DFT results

elementary step C$_{2}$H$_{2}$* + * → CHC* + H* on Ir(111) by harmonic transition-state theory on r2SCAN+rVV10//rev-vdW-DF2 (remark: the same calculation in rev-vdW-DF2 missed its lab check on barriers) -> log10 of the forward rate coefficient in s⁻¹ at 200 °C 1.5, log10 of the forward rate coefficient in s⁻¹ at 300 °C 3.6, log10 of the forward rate coefficient in s⁻¹ at 400 °C 5.2, log10 k$_{b}$ (s⁻¹ per site, unit coverages) at 300 °C 6.0, log10 of the reactive uptake coefficient per gas-surface collision at T = 300 °C 0.0
reaction Mo((CH3)3CN)2(N(CH3)2)2* → Mo(CH3C(CH2)(CH3)N)((CH3)3CN)(N(CH3)2)2* + H* on Mo(321) precovered with 5.4 Al per nm², lateral cell area: 1.67 nm² by harmonic transition-state theory on optB88-vdW//rev-vdW-DF2 (remark: the same calculation in rev-vdW-DF2 missed its lab check on clean surfaces' barriers; may be too fast, as any rise to the separated fragments isn't counted) -> log10 of the forward rate coefficient in s⁻¹ at 200 °C 8.1, log10 of the forward rate coefficient in s⁻¹ at 300 °C 9.2, log10 of the forward rate coefficient in s⁻¹ at 400 °C 10.0, log10 of the reactive uptake coefficient per gas-surface collision at T = 300 °C 0.0
AlHI_ad → AlI_ad + H_ad on Al-terminated γ-TiAl (110) by harmonic transition-state theory on optB88-vdW//rev-vdW-DF2 (remark: the same calculation in rev-vdW-DF2 missed its lab check on barriers; no saddle, as the path falls straight to the products) -> log10 of the forward rate coefficient in s⁻¹ at 200 °C 11.7, log10 of the forward rate coefficient in s⁻¹ at 300 °C 11.9, log10 of the forward rate coefficient in s⁻¹ at 400 °C 12.0, log10 k$_{b}$ (s⁻¹ per site, unit coverages) at 300 °C 7.6
the reaction CH2NCCH* → CHCNCH* + H* on Ru(10-11) by harmonic transition-state theory on rev-vdW-DF2 (remark: this method missed its lab check on barriers) -> log10 of the forward rate coefficient in s⁻¹ at 200 °C 7.0, log10 of the forward rate coefficient in s⁻¹ at 300 °C 8.1, log10 of the forward rate coefficient in s⁻¹ at 400 °C 8.9, log10 k$_{b}$ (s⁻¹ per site, unit coverages) at 300 °C 7.5, log10 of the reactive uptake coefficient per gas-surface collision at T = 300 °C 0.0
fragmentation CH$_{2}$NH$_{2}$(a) → CH$_{2}$(a) + NH$_{2}$(a) on (10$\bar{1}$1)-oriented ε-TaN with nitrogen termination by harmonic transition-state theory on r2SCAN+rVV10//rev-vdW-DF2 (remark: the same calculation in rev-vdW-DF2 missed its lab check on barriers) -> log10 of the forward rate coefficient in s⁻¹ at 200 °C 3.1, log10 of the forward rate coefficient in s⁻¹ at 300 °C 5.0, log10 of the forward rate coefficient in s⁻¹ at 400 °C 6.2, log10 k$_{b}$ (s⁻¹ per site, unit coverages) at 300 °C -8.9
surface reaction SiH$_{2}$F_ads → SiHF_ads + H_ads on tetragonal MoSi$_{2}$(110) terminated by both Mo and Si atoms by harmonic transition-state theory on r2SCAN+rVV10//rev-vdW-DF2 (remark: the same calculation in rev-vdW-DF2 missed its lab check on barriers) -> log10 of the forward rate coefficient in s⁻¹ at 200 °C 10.0, log10 of the forward rate coefficient in s⁻¹ at 300 °C 10.6, log10 of the forward rate coefficient in s⁻¹ at 400 °C 11.0, log10 k$_{b}$ (s⁻¹ per site, unit coverages) at 300 °C 8.6
elementary step CCHCHCCHCHC* + * → CCHCHCCHCC* + H* on Rh(211) by harmonic transition-state theory on RPBE//rev-vdW-DF2 -> log10 of the forward rate coefficient in s⁻¹ at 200 °C 0.7, log10 of the forward rate coefficient in s⁻¹ at 300 °C 2.9, log10 of the forward rate coefficient in s⁻¹ at 400 °C 4.5, log10 k$_{b}$ (s⁻¹ per site, unit coverages) at 300 °C 7.9
reaction SiH3SiHSiH3* → SiH3SiH* + SiH3* on Si/Ti-terminated C54-TiSi2(131) (axes a < b < c) by harmonic transition-state theory on r2SCAN+rVV10//rev-vdW-DF2 (remark: the same calculation in rev-vdW-DF2 missed its lab check on barriers; the saddle has no imaginary mode on a rigid slab; the barrier may be too low, as DFT didn't follow the whole path) -> log10 of the forward rate coefficient in s⁻¹ at 200 °C 12.3, log10 of the forward rate coefficient in s⁻¹ at 300 °C 12.4, log10 of the forward rate coefficient in s⁻¹ at 400 °C 12.4
the reaction cyclo[CH2CH2CH2CH2CH2]* → cyclo[CH2CH2CH2CH2CH]* + H* on Mo/N-terminated β-Mo2N(001) by harmonic transition-state theory on r2SCAN+rVV10//rev-vdW-DF2 (remark: the same calculation in rev-vdW-DF2 missed its lab check on barriers) -> log10 of the forward rate coefficient in s⁻¹ at 200 °C 6.2, log10 of the forward rate coefficient in s⁻¹ at 300 °C 7.3, log10 of the forward rate coefficient in s⁻¹ at 400 °C 8.1, log10 k$_{b}$ (s⁻¹ per site, unit coverages) at 300 °C 4.6, log10 of the reactive uptake coefficient per gas-surface collision at T = 300 °C -2.3
elementary step CH$_{3}$CH(CH$_{3}$)OH* + * → CH$_{3}$CH(CH$_{3}$)O* + H* on Cu(111) by harmonic transition-state theory on RPBE//rev-vdW-DF2 (remark: the reactant is unbound in this method, so this means little) -> log10 of the forward rate coefficient in s⁻¹ at 200 °C 0.6, log10 of the forward rate coefficient in s⁻¹ at 300 °C 2.7, log10 of the forward rate coefficient in s⁻¹ at 400 °C 4.3
the reaction Ti(NH)I3* + H* → Ti(NH)I2* + HI* on N/Ti-terminated TiN(100) by harmonic transition-state theory on RPBE//rev-vdW-DF2 (remark: only an estimate, as no saddle converged) -> log10 of the forward rate constant in site⁻¹ s⁻¹ at 200 °C and unit coverages -2.5, log10 of the forward rate constant in site⁻¹ s⁻¹ at 300 °C and unit coverages 0.2, log10 of the forward rate constant in site⁻¹ s⁻¹ at 400 °C and unit coverages 2.2, log10 k$_{b}$ (s⁻¹ per site, unit coverages) at 300 °C 10.6